Computed values

| Crystal | Case | Theory | Remark | ¹⁷O C_Q [MHz] |
|---|---|---|---|---|
| amorphous InGaZnO4 of low density (4.75 g/cm³) | O atom (bonded to 1 In, 1 Ga and 2 Zn; 3.31 Å from the defect) at interstitial H (charge -1; as H on metal; nearest metals Ga at 1.7 Å, In at 2.0 Å, In at 2.4 Å, In at 3.2 Å and Ga at 3.4 Å) | LAK on r2SCAN geometries | such values missed their lab check; a learned potential made the glass; usually not the lowest form at this charge | -2.24 |